Calculated properties

monoclinic HfO2, Lu_Hf–Nb_Hf pair, charge -1, spin 1/2, about C1 symmetry, nucleus: O with 1 Nb at 2.02 Å and 2 Hf at 2.07 to 2.12 Å, 2.02 Å from the atom with the most spin by r2SCAN on HSE06 geometries -> spin-up minus spin-down electron count in the atom's Voronoi cell 0.031 electrons